According to r2SCAN + SOC, Ti<sub>2</sub>CrPd<sub>9</sub> (P4/mmm, #123) has a MAE per unit volume of 0.042 MJ/m³ and a magnetocrystalline anisotropy (MCA) of 0.046 meV per magnetic atom.
According to r2SCAN+rVV10, C<sub>17</sub>H<sub>19</sub>NO<sub>2</sub> (Cc, #9) has an atomic volume of 8.8 Å3/atom.
At the DFT (r2SCAN) level, Sc<sub>2</sub>P (Pnma, #62) shows a nearest-neighbour bond length d(Sc–P) of 2.63 angstrom.
According to DFT (r2SCAN), MnFeRu<sub>2</sub> (Imm2, #44) has a mean atoms-in-molecules (AIM) basin volume for Mn of 10.3 Å³, a mean atoms-in-molecules (AIM) basin volume for Fe of 10.9 Å³ and a mean atoms-in-molecules (AIM) basin volume for Ru of 15.7 Å³.
According to hybrid DFT (HSE06), Rb<sub>4</sub>TlLa<sub>3</sub>S<sub>8</sub> (R-3m, #166) has a computed E<sub>g</sub> (with SOC) of 1.17 eV.
At the DFT (r2SCAN) level, AgAl6 (P-1) shows an enthalpy of formation of 0.04 eV per atom.
According to DFT (r2SCAN), NbCo<sub>4</sub>Ag (F-43m, #216) has a magnetic moment at the Nb site of -0.62 Bohr magnetons, a magnetic moment at the Co site of 1.79 Bohr magnetons and a magnetic moment at the Ag site of -0.05 Bohr magnetons.
At the r2SCAN+rVV10 level, Cs3SbO4 (Pnma) shows a CBM effective mass of 0.47 m_0.
At the DFT (r2SCAN) level, LaBiScO<sub>2</sub> (Cmcm, #63) shows a wavelength of the reflectance dip of 570 nm and a dip reflectance of 18 %.
At the hybrid DFT (HSE06) level, Sr2AmTaO6 (P21/c) shows a computed minimum direct energy gap of 3.14 eV.
At the DFT (r2SCAN) level, RuIr<sub>7</sub> (Fm-3m, #225) shows a bulk elastic modulus of 373 GPa.
According to r2SCAN+rVV10, rhombohedral La7PtCl12 (R-3) has a ⟨q<sub>Bader</sub>⟩(La) of 1.72 e, a ⟨q<sub>Bader</sub>⟩(Pt) of -2.68 e and a ⟨q<sub>Bader</sub>⟩(Cl) of -0.78 e.
According to r2SCAN+rVV10, Rb<sub>2</sub>CdGeI<sub>6</sub> (R-3, #148) has an energy above the ground-state hull of 48 meV per atom, an atomization energy per atom of 2.54 eV per atom, a crystal density of 4.66 g/cc and an E<sub>form</sub> (SOC) of -0.949 eV per atom.
At the DFT (r2SCAN) level, VW<sub>2</sub> (Fmmm, #69) shows an ε<sub>2</sub> at 3 eV excluding the intraband (Drude) term of 20 and an ε<sub>2</sub> at 5 eV excluding the intraband (Drude) term of 21.
At the DFT (r2SCAN) level, Y<sub>2</sub>Ag<sub>6</sub>Al (P-3m1, #164) shows a n(Y 4d) per atom summed over filled states of 2.0, an E<sub>F</sub>-referenced center of mass of the occupied Y 4d partial DOS of -2.25 eV, a n(Ag 4d) per atom summed over filled states of 9.8, an E<sub>F</sub>-referenced center of mass of the occupied Ag 4d partial DOS of -5.19 eV, a n(Al 3p) per atom summed over filled states of 2.8 and an E<sub>F</sub>-referenced center of mass of the occupied Al 3p partial DOS of -2.83 eV.
At the DFT (r2SCAN) level, LaCu9Al4 (I4/mcm) shows a ⟨q<sub>Bader</sub>⟩(La) of 1.56 e, a ⟨q<sub>Bader</sub>⟩(Cu) of -0.80 e and a ⟨q<sub>Bader</sub>⟩(Al) of 1.42 e.
At the DFT (r2SCAN) level, Ni<sub>2</sub>AgGa<sub>2</sub> (P4/mbm, #127) shows an ε<sub>2</sub> at 3 eV excluding the intraband (Drude) term of 11 and an ε<sub>2</sub> at 5 eV excluding the intraband (Drude) term of 11.
At the r2SCAN+rVV10 level, RbLiU<sub>2</sub>Se<sub>5</sub> (I4/mcm, #140) shows a valence-band effective DOS at room temperature of 7e+19 per cm³, a valence-band separation E<sub>v1</sub> − E<sub>v2</sub> within the VBM spin channel of 0.00 eV and an E<sub>VBM</sub> − E<sub>VBM</sub>(opposite spin) of 0.24 eV.
According to r2SCAN+rVV10, KCuSbCl<sub>6</sub> (P1, #1) has an energy above the ground-state hull of 51 meV per atom, an atomization energy per atom of 2.98 eV per atom, a crystal density of 3.03 g/cc and an E<sub>form</sub> (SOC) of -1.229 eV per atom.
At the r2SCAN + SOC level, Cd3(SeO3)2(SeO4) (P21) shows a spin-splitting energy ΔE (VB) of 0.00 meV and a SOC-induced conduction-band spin splitting of 0.00 meV.
At the DFT (r2SCAN) level, LaNiAg (Cmcm) shows a CIELAB lightness of 78, an a* value of -2, a CIELAB b* (+ yellow, − blue) of 2 and a CIELAB chroma of 3.
According to DFT (r2SCAN), Mg2ZnP2 (P3m1) has an electron DOS effective mass of 1.0 m_0, an effective density of states in the conduction band at room temperature of 2.5e+19 per cm³, an energy separation between the two lowest conduction bands of 0.89 eV, an effective hole mass of 0.52 m_0, a density of states effective mass of holes of 0.85 m_0 and a valence-band effective DOS at room temperature of 2e+19 per cm³.
According to DFT (r2SCAN), tetragonal Au6AlBi (P4/mmm) has a n(Au 5d) per atom summed over filled states of 9.7, an E<sub>F</sub>-referenced center of mass of the occupied Au 5d partial DOS of -4.71 eV, a n(Al 3p) per atom summed over filled states of 2.3, an E<sub>F</sub>-referenced center of mass of the occupied Al 3p partial DOS of -4.55 eV, a n(Bi 6s) per atom summed over filled states of 2.0 and an E<sub>F</sub>-referenced center of mass of the occupied Bi 6s partial DOS of -11.12 eV.
At the DFT (r2SCAN) level, FeGeOTe (P212121) shows an electron effective mass along c of 0.12 m_0, a m<sub>e</sub>* along b of 0.24 m_0 and an electron effective mass along a of 0.70 m_0.
At the DFT (r2SCAN) level, SrCaRh<sub>2</sub>Si<sub>2</sub> (P4mm, #99) shows a magnitude of C<sub>Q</sub>(Ca) of 0.994 MHz, a Ca NQR frequency ν<sub>NQR</sub> (highest line) of 0.213 MHz, a V<sub>zz</sub>(Rh) of -0.47 ×10²¹ V/m² and an asymmetry parameter of the electric field gradient at Rh of 0.38.
According to r2SCAN+U, HgPuV<sub>2</sub>O<sub>8</sub> (C2/m, #12) has a mean atoms-in-molecules (AIM) basin volume for Hg of 22.4 Å³, a mean atoms-in-molecules (AIM) basin volume for Pu of 16.3 Å³, a mean atoms-in-molecules (AIM) basin volume for V of 7.7 Å³ and a mean atoms-in-molecules (AIM) basin volume for O of 17.2 Å³.
According to r2SCAN + SOC, potassium hexafluoroarsenate (R-3m, #166) has a spin-splitting energy ΔE (VB) of 0.00 meV, a spin-splitting parameter α of the valence band of 0.00 eV Å, a SOC-induced conduction-band spin splitting of 0.00 meV and a conduction-band spin-splitting constant α of 0.00 eV Å.
At the r2SCAN+rVV10 level, NpH3CPO5 (P-1) shows an elastic constant C<sub>24</sub> of -5.4 GPa, an elastic constant C<sub>25</sub> of -6.5 GPa, an elastic constant C<sub>26</sub> of -16.2 GPa, an elastic constant C<sub>34</sub> of -9.5 GPa, an elastic constant C<sub>35</sub> of -23.1 GPa and an elastic constant C<sub>36</sub> of -2.7 GPa.
According to r2SCAN+rVV10, C<sub>12</sub>H<sub>8</sub>Br<sub>2</sub>GeN<sub>2</sub> (C2/c, #15) has an electron DOS effective mass of 6.2 m_0, an effective density of states in the conduction band at room temperature of 3.9e+20 per cm³, an energy separation between the two lowest conduction bands of 0.00 eV, an effective hole mass of 6.2 m_0, a density of states effective mass of holes of 8.7 m_0 and a valence-band effective DOS at room temperature of 6.5e+20 per cm³.
At the DFT (r2SCAN) level, ordered CaMg<sub>1.5</sub>Zn<sub>0.5</sub> (P6<sub>3</sub>/mmc, #194) shows a volume-normalized absorption cross section of a small nanosphere in water (400–700 nm) of 25 μm²/μm³ and a volume-normalized absorption cross section of a small nanosphere in water (700–1350 nm) of 3.1 μm²/μm³.
At the r2SCAN+rVV10 level, Na<sub>3</sub>GdCl<sub>6</sub> (R3, #146) shows a fully spin-polarised energy range at the top of the valence band of 0.13 eV and an energy of the other spin channel's band edge above the conduction band minimum of 1.22 eV.
At the DFT (r2SCAN) level, Rh<sub>2</sub>TaSi (I4/mmm, #139) shows a nearest-neighbour bond length d(Rh–Si) of 2.71 angstrom and a nearest-neighbour bond length d(Rh–Ta) of 2.71 angstrom.